Computed values

Crystal; Symmetry; Case; Functional; Remark; Result
LaZn2; Imma; after r2SCAN structural relaxation, unit cell with a < c < b; HSE06 hybrid DFT; -; mean Fermi velocity vF 4.66 ×10⁵ m/s
Al at the Σ17 (410)[001] symmetric tilt grain boundary in fcc Cu; -; one solute atom per 0.79 nm²; RPBE; the same calculation in r2SCAN missed its lab check; energy change on moving the solute from a substitutional site in bulk Cu to the most stable segregation site -0.06 eV
gas-phase reaction InI3 + HF → InFI2 + HI; -; -; transition-state theory on r2SCAN-D4//ωB97M-V; "not checked against measurements; the saddle lies below the separated products; the barrier from the reactants' complex may be much higher"; "base-10 logarithm of the per-molecule reaction rate in s⁻¹ at 200 °C and p(co-reactant) = 100 Pa -0.7; base-10 logarithm of the per-molecule reaction rate in s⁻¹ at 300 °C and p(co-reactant) = 100 Pa 0.5; base-10 logarithm of the per-molecule reaction rate in s⁻¹ at 400 °C and p(co-reactant) = 100 Pa 1.0"
methylated amorphous SiO2 (a model of SiOCH), with 2.8 Si-CH3 and 1.4 OH per nm²; -; "reaction Si(nBu)(OH)3 → C4H11O3Si* + H* (by O-H scission, opening one of the surface's Si-O bonds; Si(nBu)(OH)3 = butyltrihydroxysilane), 1.45 nm² cell"; rev-vdW-DF2//r2SCAN+rVV10; "r2SCAN+rVV10 missed its lab check on barriers; one patch of a glass that a learned potential made; the slab may have a lower form"; "activation barrier relative to the adsorbed state 0.99 eV; apparent activation energy relative to the separated reactants -0.07 eV"
V_O–NH complex near the a-SiO2/a-InGaZnO4 interface (model 2); -; depth in a-SiO2 = 0.4 Å, relative to interface 1; HISS; "one site in one model; shallow levels aren't counted"; Fermi-level-independent charge state in the band gap of amorphous InGaZnO4 0.00 e
amorphous In-Ga-Zn oxide (In:Ga:Zn = 10:1:1); -; "In atom (bonded to 4 O; to 5 O without the defect; 3.63 Å from the defect) at an O vacancy holding one H (charge +1; as H on metal; the missing O was bonded to 4 In; nearest metals In at 2.1 Å, In at 2.2 Å, In at 2.3 Å, In at 2.6 Å and In at 3.5 Å)"; r2SCAN meta-GGA; "not checked against measurements; a learned potential made the glass; without the cell's charged background, about 0.2 eV higher per unit of positive charge; with the core hole its sign may differ"; "In 1s binding energy shift without final-state effects, relative to the In average in the defect-free film 0.51 eV; defect-induced initial-state shift in the In 1s binding energy of the same atom 0.03 eV"
clean (100)-oriented tungsten surface; -; one impact of a neutral 25 eV He atom, incident along the normal, on a line that passes 1.08 Å from W at the top and 1.44 Å from W 1.5 Å below the top, slab at 0 K; r2SCAN molecular dynamics; "not checked against measurements; one trajectory, not a mean"; "kinetic energy of the scattered He 20.54 eV; percentage of initial kinetic energy retained by the reflected helium 82.2 %; angle of emergence of the backscattered He from the normal 17 deg; angle through which the reflected He projectile is deflected from its original direction 163 deg"
4H-SiC; P6_3mc; Ag interstitial defect (Ag_i), N↑ − N↓ equivalent to 1 μB at q = +2 and 0 μB at q = +1, higher-lying local minimum at q = +1; r2SCAN meta-GGA; such barriers missed their lab check, and real ones can be far lower; "height of the crossing point above the initial-state minimum in the configuration coordinate diagram, hole capture at q = +1 0.00 eV; Marcus barrier for valence-band hole capture by the +1 charge state 0.00 eV"
reduced-density amorphous InGaZnO4 (ρ = 5.24 g cm⁻³); -; "In atom (bonded to 4 O; to 5 O without the defect; 3.44 Å from the defect) at interstitial H (charge -1; as a hydroxyl; nearest metals Zn at 2.7 Å, In at 2.7 Å, Ga at 3.0 Å, Ga at 3.1 Å and In at 3.2 Å)"; HSE06 on r2SCAN geometries; "such values missed their lab check, which had only other elements; a learned potential made the glass; metals trap two of the electrons, and in HSE06 such forms are almost never as stable as charge +1; includes a lasting rearrangement of the glass"; ¹¹⁵In C_Q 281 MHz
Pd2Si; P-62m; -; RPBE; "not checked against measurements; the phonons aren't converged"; "product of bulk resistivity and electron mean free path for current along a, with constant mean free path 22.1 ×10⁻¹⁶ Ω m²; product of bulk resistivity and electron mean free path for current along c, with constant mean free path 14.3 ×10⁻¹⁶ Ω m²; product of bulk resistivity and electron mean free path, averaged over current directions, with constant mean free path 18.7 ×10⁻¹⁶ Ω m²"
NiGa5; I4/mcm; r2SCAN structure; GGA-PBEsol; -; "areal ballistic conductance for transport normal to the (001) plane 0.579 ×10¹⁵ S/m²; areal ballistic conductance for transport normal to the (100) plane 0.335 ×10¹⁵ S/m²; areal ballistic conductance for transport normal to the (110) plane 0.312 ×10¹⁵ S/m²; areal ballistic conductance for transport normal to the (101) plane 0.443 ×10¹⁵ S/m²; areal ballistic conductance for transport normal to the (111) plane 0.406 ×10¹⁵ S/m²"
silicon (100) surface, 2×1 dimer reconstruction, with one hydrogen atom on each dimer atom; -; reaction Si-H* + HfI4 → Si-I* + HfHI3, 1.18 nm² surface unit cell; rev-vdW-DF2//r2SCAN+rVV10; not checked against measurements; "energy of the adsorbed products relative to the separated reactants 0.12 eV; energy of the separated products relative to the separated reactants 0.94 eV; product desorption energy 0.82 eV"
argutite (GeO2); -; S on the O site (S_O), direction-averaged value for charge-neutral defects; HSE06 (partly with r2SCAN force constants) + T-matrix and Boltzmann transport; the same calculation in r2SCAN missed its lab check; "κL at 300 K with 1 × 10¹⁷ defects/cm³ 52.4 W/m·K; 300 K lattice thermal conductivity at a defect density of 1E18 cm-3 52.3 W/m·K; lattice thermal conductivity at 300 K for a defect concentration of 1 × 10¹⁹ cm⁻³ 50.7 W/m·K; κph (T = 300 K, N_def = 1 × 10²⁰ cm⁻³) 41.7 W/m·K; κ_lat(300 K) at a defect concentration of 1×10²¹ cm⁻³ 21.5 W/m·K"
β-Si3N4; P63/m; vacancy of N next to a vacancy of Si, charge +1, spin 1, on the N site with 3 Si at a mean 1.73 Å, about C1 symmetry, nucleus: N with 3 Si at 1.70 to 1.74 Å, 4.83 Å from the atom with the most spin, mean of 2 alike; HSE06 hybrid DFT; -; "smallest-magnitude principal value of the ¹⁴N hyperfine tensor 1.76 MHz; nitrogen-14 hyperfine interaction tensor eigenvalue with the middle absolute value 1.83 MHz; ¹⁴N HFC tensor principal value of greatest magnitude 5.85 MHz; core-polarization contribution to the ¹⁴N isotropic hyperfine coupling constant -1.22 MHz"
substitutional P at a top-layer Si site of the Si-terminated IrSi(011) surface; -; lattice parameters b < a < c; BEEF-vdW on rescaled rev-vdW-DF2 geometries; the same calculation in rev-vdW-DF2 missed its lab check on pure metals; "P-on-Si defect formation energy E_f (chemical potentials: gas-phase PH3 − 3/2 H2 for P, elemental solid for Si) -0.26 eV; seg. energy (ref. like site at depth 4.5 Å, negative favors this site) -0.46 eV"
gaseous HCl; -; -; ωB97X-D3(BJ); -; total dipole moment 1.26 D
isolated neutral V–Pt atom pair; -; ΔE = E_pair − ΣE_atom, lowest electronic state identified; scalar-relativistic ωB97M-V; not checked against measurements; "V(r = 0.7 Å) 707.9 eV; V(r = 0.8 Å) 404.4 eV; V(r = 0.9 Å) 238.2 eV"
gaseous PCl4; -; -; ωB97M-V//PBE0-D3(BJ); -; spin multiplicity of the lowest-energy spin state 2
reactant complex of the gas-phase reaction MoO2Br2 + SiF(OH)(OSiH3)2 → MoO2(OSiF(OSiH3)2)Br + HBr; -; "singlet; second reactant: a molecular model of a silanol beside a fluoride; surface modeled: silica"; ωB97X-D3(BJ); -; "H–Br distance (bond formed in the reaction) 2.75 Å; H-Br Mayer bond order (bond formed by the reaction) 0.00"
the reaction cyclo[C(CHCH)CHCHCHCH]* + O* → cyclo[C(CHC)CHCHCHCH]* + OH* on Ru(0001); -; -; optB88-vdW//rev-vdW-DF2; the same calculation in rev-vdW-DF2 missed its lab check; Ea relative to separately adsorbed reactants 1.50 eV
bare Ir(111); -; "surface Ir atom (bonded to 9 Ir, and to S of the adsorbate; 0.1 Å above the adsorbate-free surface's top heavy atom) beside intact adsorbed H2S, coverage 0.98 per nm²"; r2SCAN on r2SCAN+rVV10 geometries; at best metastable, as a reacted form is lower; "initial-state Bader charge of Ir (no core hole) -0.01 e; Bader atomic charge q(Ir) in the core-hole final state, hole charge counted -0.16 e"
gas-phase reaction e + RhCl(OH) → OH⁺ + RhCl + 2e; -; -; ωB97M-V//ωB97X-D3(BJ); not checked against measurements; thermochemical threshold Eth(0 K) 15.89 eV
HfO2 (amorphous, 6.7 surface OH per nm²); -; "surface O atom (bonded to Hf, and to Hf of the adsorbate; level with the adsorbate-free surface's top heavy atom) beside the adsorbed product of the step O-H* + HfCl4 → O-HfCl3* + HCl, surface coverage 0.84 nm⁻²"; r2SCAN+rVV10; "one small patch, and a learned potential made the glass; the product may have lower forms"; "O-Hf bond distance 2.04 Å; r(O_surf–Hf_ads) 1.86 Å"
amorphous-phase Ga2O3; -; "O atom (bonded to 4 Ga; 3.01 Å from the defect) at interstitial H (charge -1; as H on metal; nearest metals Ga at 1.5 Å, Ga at 2.7 Å, Ga at 2.9 Å, Ga at 3.1 Å and Ga at 3.4 Å)"; r2SCAN meta-GGA; "not checked against measurements; a learned potential made the glass; usually not the lowest form at this charge; without the cell's charged background, about 0.2 eV higher per unit of positive charge; with the core hole its sign may differ"; "O 1s binding energy shift without final-state effects, relative to the O average in the defect-free film -0.18 eV; defect-induced initial-state shift in the O 1s binding energy of the same atom 0.01 eV"
yttrium-doped wurtzite Zn0.67Mg0.33O (8.33% of the cation sites) with 4.17% compensating cation vacancies; -; zero pressure, one Zn26Mg16Y4O48 SQS, single-domain state; GGA-PBEsol; not checked against measurements; "stress-form piezoelectric constant (e33) 1.52 C/m2; stress-form piezoelectric constant (e31) -0.76 C/m2; stress-form piezoelectric constant (e15) -0.55 C/m2; e31,f -1.68 C/m2"
FeSi-type RuSi; P213; interstitial Fe; r2SCAN with HSE06 band edges; "an unsure finite-size correction; a lower state may be missing; spin-orbit coupling matters here, and is left out; less sure for a partly filled d or f shell; a charge may not be stable; this method missed its lab check"; "E(−1/−2) - E_VBM 0.70 eV; E_CBM - E(−1/−2) 0.04 eV"
AlH(N(CH3)2)2 on a RhAl(110) surface with Al and Rh atoms in its terminating layer; -; -; rev-vdW-DF2; -; internal Al-H bond length of the adsorbate 1.94 Å
ferroelectric o-phase (Pca21) Hf0.5Zr0.5O2 (001) layer between two grounded Ti-terminated TiN (111) contacts; -; 8 cation planes thick, ordered alloy, rock-salt TiN strained to fit the film, abrupt single-domain model, polarization counted from cubic fluorite, with 1/6 O removed for each outermost cation at its top interface, polarized away from the top interface, planes counted from the interface that the polarization points away from; r2SCAN+rVV10; "not checked against measurements; the film became distorted at an interface"; "local density of states at the Fermi energy in cation plane 7 0.066 per eV per cation; local density of states at the Fermi energy in cation plane 8 0.34 per eV per cation"
CuAu-I ordered In0.5Ga0.5As; -; Sn on the In site (Sn_In), ordered alloy, lowest-energy configuration for each charge state; HSE06 hybrid DFT; not checked against measurements; "lowest eigenvalue of the elastic dipole tensor in charge state +1, with the Fermi level at the VBM (positive for lattice expansion) -1.3 eV; second-largest principal value of the elastic dipole tensor Pij at q = +1 with the Fermi level at the valence band edge (positive sign for expansion) 2.0 eV; highest elastic dipole principal value for the defect with charge +1, Fermi level at the top of the valence band (expansion positive) 2.0 eV"
interstitial Ru in amorphous GeSe2; -; total cell charge -1, mean over cells of the lowest-energy site; r2SCAN meta-GGA; "this method missed its lab check; a learned potential made the glass; the guest binds to a flaw of the glass in some cells; an electronic state is unsure"; dNN of Ru 2.36 Å
the aqueous cleavage of the In-O bond of In(OH)2(H2O)-OSn(OH)3 (a cluster model of an oxide of In, Ga, Zn or Sn, such as IGZO or ITO) by HF with H3O⁺; -; 3 further explicit waters, etchant at 1 mol/L, its parts already together, a path on which the metal first binds the new group; PBE0-D3(BJ)/SMD//B3LYP-D4; "this method missed its lab check; the change with temperature is unreliable; the metal has fewer neighbors than in many solids, so may react far more easily than its film; the metal may hold too few waters; ωB97M-V's barriers on metals are below measured ones; forms with a further bridge, which can be much lower, were left out"; log10 of the Eyring rate constant per bond (s⁻¹) at 80 °C and 1 M preassociated etchant 5.9
a-InGaZnO (In:Ga:Zn = 1:1:2); -; "O atom (bonded to 1 In and 3 Zn; 2.64 Å from the defect) at an O vacancy holding two H (charge +2; as one H on metal and a hydroxyl; the missing O was bonded to 2 In and 2 Zn; nearest metals In at 2.0 Å, Zn at 2.5 Å, In at 2.8 Å, Zn at 3.1 Å and Zn at 3.5 Å)"; LAK on r2SCAN geometries; "such values missed their lab check; a learned potential made the glass"; ¹⁷O NMR quadrupolar coupling parameter C_Q 2.48 MHz